DFT-r2SCAN run on Y5Ag2(310) (#15) finished: surface energy = 1.1 J m-2